Computed values

* AgAl3 [P4/nmm], (100) surface, 8.6 Å film: PBEsol vacuum work function 4.13 eV
* niobium oxide Nb2O5 [P-1], gallium on the niobium site (Ga_Nb), 1 out of 8: HSE06 (remark: doubtful: it includes the strain energy of another functional's geometry) substitutional energy 7.98 eV
* niobium chromium boride Nb2CrB2 [P4/mbm]: MACE-MPA-0 (machine-learned potential) average volume per atom 11.5 Å³ per atom
* palladium germanide Pd2Ge [P31m], lithium on the palladium site (Li_Pd) (11-fold site), 1 out of 18: PBEsol substitutional energy -0.31 eV
* NaBeP [P4/nmm], (101) surface, 13.0 Å film: HSE06 electron affinity (EA) 3.52 eV
* barium strontium zinc phosphide BaSrZnP2 [Cmc2_1], (110)-oriented surface, d_slab = 8.2 Å: PBEsol VBM depth below vacuum 2.87 eV
* gallium aluminum telluride Ga2AlTe3 [C2/m]: r2SCAN+D3(BJ) directionally averaged hole effective mass (harmonic mean) 0.579 m_0
* intermetallic Sr8PtBi5 [I-4], neutral antisite platinum on the bismuth sublattice (Pt_Bi) (site 1 of 2), 28-atom supercell, elemental reference states: r2SCAN ΔEf 0.71 eV